Computed values

| compound | case | method | remark | intrinsic coercive field from the path's steepest slope (forward) [MV/cm] | intrinsic coercive field from the path's steepest slope (backward) [MV/cm] |
|---|---|---|---|---|---|
| polar orthorhombic (Pca21) ZrO2 with Y on 3.12% of the cation sites and H on 1.56% of the anion sites | stress-free, one quasi-random Zr31YO63H cell, uniform polarization reversal through the tetragonal structure | r2SCAN meta-GGA | the same calculation in r2SCAN+rVV10 missed its lab check; real films switch at far lower fields | 9.4 | 9.0 |
| polar o-Hf₀.₅Zr₀.₅O₂ co-doped on the cation sublattice with Mg (3.12%) and W (3.12%) | stress-free, one SQS (Hf₁₅Zr₁₅MgWO₆₄), homogeneous switching, polar layers become spacers and spacers become polar | r2SCAN meta-GGA | the same calculation in r2SCAN+rVV10 missed its lab check; another path to the same state is lower; real films switch at far lower fields | 12.2 | 9.7 |
| Al₀.₇₅Sc₀.₂₅N:P (wurtzite, 2.08% of anion sites substituted) | zero pressure, single Al₃₆Sc₁₂PN₄₇ SQS realization, uniform (no nucleation or domain walls) switching through the layered hexagonal structure | r2SCAN meta-GGA | the same calculation in r2SCAN+rVV10 missed its lab check; real films switch at far lower fields | 20.2 | 19.6 |
| polar o-HfO₂ co-doped on the cation sublattice with Y (6.25%) and Nb (6.25%) | (001)-oriented film at +2% epitaxial strain, biaxial, one Hf₂₈Y₂Nb₂O₆₄ special quasirandom structure, uniform switching in which polar layers become spacers and vice versa | r2SCAN meta-GGA | the same calculation in r2SCAN+rVV10 missed its lab check; real films switch at far lower fields | 24.4 | 34.0 |
| wurtzite AlN with Mg on 25% of the cation sites and Ge on 25% of the cation sites | stress-free, one quasi-random Al24Mg12Ge12N48 cell, uniform polarization reversal through the layered hexagonal structure | r2SCAN meta-GGA | the same calculation in r2SCAN+rVV10 missed its lab check; real films switch at far lower fields | 35.0 | 31.8 |
| polar o-HfO₂ with 6.25% of the cations replaced by Y and 1.56% of the O sites left vacant as compensation | biaxially strained (+2%) (001) film, single Hf₃₀Y₂O₆₃ SQS, coherent polarization reversal, O-crossing path through Pbcm (cation planes traversed) | DFT (PBEsol) | the same calculation in r2SCAN+rVV10 missed its lab check; real films switch at far lower fields | 17.7 | 17.3 |
| Pca2₁ ZrO₂ with 6.25% Sn on the cation sites | biaxially strained (0%) (001) film, single Zr₃₀Sn₂O₆₄ SQS, coherent polarization reversal, O-crossing path through Pbcm (cation planes traversed) | r2SCAN meta-GGA | the same calculation in r2SCAN+rVV10 missed its lab check; real films switch at far lower fields | 14.4 | 14.4 |
| polar orthorhombic (Pca21) Hf0.5Zr0.5O2 with Sn on 6.25% of the cation sites | (001) film at 0% biaxial strain, one quasi-random Hf15Zr15Sn2O64 cell, uniform polarization reversal through the tetragonal structure | DFT-LDA | the same calculation in r2SCAN+rVV10 missed its lab check; real films switch at far lower fields | 12.9 | 14.8 |
| polar o-ZrO₂ co-doped on the cation sublattice with Y (12.5%) and W (6.25%) | stress-free, single Zr₂₆Y₄W₂O₆₄ special quasirandom structure, collective polarization reversal through the nonpolar tetragonal intermediate | r2SCAN meta-GGA | the same calculation in r2SCAN+rVV10 missed its lab check; the tetragonal structure is distorted; real films switch at far lower fields | 7.3 | 8.5 |
| Al,Ti-codoped polar orthorhombic (Pca2_1) Hf₀.₅Zr₀.₅O₂ with Al on 6.25% and Ti on 3.12% of the cation sites and compensating vacancies on 1.56% of the O sites | zero stress, single Zr₁₅Hf₁₄Al₂TiO₆₃ SQS, homogeneous polarization switching via Pbcm, O ions crossing the cation planes | DFT (PBEsol) | the same calculation in r2SCAN+rVV10 missed its lab check; real films switch at far lower fields | 16.5 | 14.9 |
| polar orthorhombic (Pca21) ZrO2 with Ta on 6.25% of the cation sites and N on 3.12% of the anion sites | stress-free, one quasi-random Zr30Ta2O62N2 cell, uniform polarization reversal through the tetragonal structure | DFT-LDA | the same calculation in r2SCAN+rVV10 missed its lab check; real films switch at far lower fields | 10.6 | 11.5 |
| polar orthorhombic (Pca21) Hf0.5Zr0.5O2 | (101) film at 0% biaxial strain, one quasi-random Hf16Zr16O64 cell, uniform polarization reversal with the polar and spacer layers swapping roles | r2SCAN+rVV10 | this method missed its lab check; another path to the same state is lower; real films switch at far lower fields | 15.2 | 14.8 |